First-principles data

Q: What does GGA-PBEsol give for a (110) film of Fe4Ir (about 9 Å thick ({310} on the underlying cubic axes), with Mo for the outermost Fe)?
A: The work function is 3.93 eV.

Task: estimate the r²SCAN result for a neutral vacancy on the In sublattice in InCu4Ca (F-43m) (24 atoms per supercell).
Answer: N(E) within ~0.4 eV of EF 0.397 states/eV per atom

Q: What does vdW-DF give for Al4Cu3Ir4Mo(100) (C2) (film thickness 4.1 Å)?
A: The N(E) within ~0.2 eV of EF is 0.768 states/eV per atom.

Q: What does rMS-RPBEl give for Hf3GaC (Cmcm) (remark: doubtful: it includes the strain energy of another functional's geometry)?
A: The formation energy per atom is -0.73 eV atom⁻¹.

Task: estimate the r²SCAN result for Pt substituting for Ni (4-fold site) in Ni5B3 (Fmmm) (1 in 20).
Answer: energy of substitution 1.25 eV

Q: What does MS1 give for a neutral Au-on-Ge antisite defect in In3AuCa3Ge2 (P31m) (27-atom cell, μi = μi(pure element)) (remark: doubtful: it includes the strain energy of another functional's geometry)?
A: The formation energy E_f is -0.48 eV.

Q: What does GGA-PBEsol give for CaSrBa2Se3S (P1)?
A: The hole eff. mass (directional harmonic avg.) is 0.463 mₑ.

Task: estimate the SevenNet-l3i5 (machine-learned potential) result for a neutral Ti-on-Al antisite defect (site 3 of 3) in Al2Co3Ti (Cmmm) (36-atom cell, μi = μi(pure element)).
Answer: formation energy E_f 0.45 eV

Q: What does DFT-LDA give for a 2D sheet of HgB2C8N8 (P-3m1) (2 layers thick)?
A: The electron affinity χ is 5.35 eV.

Task: estimate the DFT-LDA result for Se incorporated on the F sublattice (3-fold site) in KH4F5 (I41/a) (1 of 20 replaced).
Answer: calculated largest Eg near the Fermi energy 3.826 eV and calculated ε(lowest unoccupied) − ε(highest occupied) 0.087 eV

Task: estimate the HSE result for ZnHg2STe2(100) (I-4m2) (film thickness 10.9 Å).
Answer: ionization potential (IP) 5.48 eV

Task: estimate the PET-OMat-S (machine-learned potential) result for MnCa2N3 (P-1).
Answer: bulk elastic modulus 99 GPa

Q: What does r²SCAN give for a neutral C vacancy (next to 4 Si) in SnSi4C (Cm) (36-atom cell)?
A: The N(E) within ~0.4 eV of EF is 0.178 states/eV per atom.

Q: What does r²SCAN+SOC give for GaCu2Pt5(100) (Pbam) (film thickness 13.4 Å) (remark: doubtful: it includes the strain energy of another functional's geometry)?
A: The specific surface energy is 1.94 J m⁻².

Q: What does r²SCAN+D3(BJ) give for a 2D sheet of MoWS3Te (Pm) (1 layer thick) (remark: doubtful)?
A: The electron affinity χ is 3.57 eV.

Q: What does HSE06+D3(BJ) give for a neutral Te vacancy (site 1 of 2) in In3GaTe2Se2 (R3m) (32-atom cell, from the pure elements) (remark: doubtful: it includes the strain energy of another functional's geometry)?
A: The formation energy E_f is 2.31 eV.

Task: estimate the HSE result for SrAsF (Cmcm).
Answer: calculated bandgap 0.00 eV

Task: estimate the HSE result for the (001) surface of MnSb2 (Pa-3) (9.7 Å film).
Answer: N(E) within ~0.2 eV of EF 0.395 states/eV per atom, spin polarisation of the electronic states near the Fermi level -13.77 % and highest spin magnetic moment among all atomic sites 3.866 μ_B

Task: estimate the rVV10 result for a sheet of Sn5S8Se2 (C2/m) (1 layer).
Answer: formation energy per atom -0.36 eV atom⁻¹

Task: estimate the r²SCAN+D3(BJ)-ATM result for SrMg2O3 (Immm).
Answer: calculated bandgap 4.14 eV

Q: What does HSEsol give for a sheet of h-BN (P63/mmc) (3 layers)?
A: The calculated bandgap is 5.56 eV.
Experimentally, BN (hexagonal, P63/mmc) has a band gap of 5.9 eV (monolayer, 298 K, approximate value).

Task: estimate the GGA-PBEsol result for the (100) surface of DyCo2Si2 (I4/mmm) (3.8 Å film).
Answer: average nearest-neighbor distance 2.349 Å, film thickness (nucleus to nucleus) 2.416 Å and shortest interatomic distance d_min 2.254 Å

Q: What does GGA-PBEsol give for Pb substituting for Sb in Zr5Sb3As (P63/mcm) (1 in 12)?
A: The energy of substitution is 0.80 eV.

Q: What does r²SCAN give for Ni6CoHf2 (C2/m)?
A: The magnetization M is 0.25 μ_B/atom.